{"formula": "a-Al2O3 (7.2 OH/nm²)", "case": "bis(tert-butylimido)bis(dimethylamido)molybdenum adsorbed on a full inhibitor layer of ethanol (bound by EtOH + OH* → C2H5O* + H2O; 5.4 per nm²), less one molecule per cell,, supercell area of 1.11 nm²", "xc": "transition-state theory on optB88-vdW//r2SCAN+rVV10", "remark": "not checked against measurements; crowded by its periodic images; one patch of a glass that a learned potential made; the slab has a lower form; with estimated vibrations", "Arrhenius activation energy of molecular desorption (250 °C) [eV]": 1.27, "log10 of the rate constant of molecular desorption in s⁻¹ (150 °C)": 4.6, "log10 of the rate constant of molecular desorption in s⁻¹ (250 °C)": 7.5, "log10 of the rate constant of molecular desorption in s⁻¹ (350 °C)": 9.4}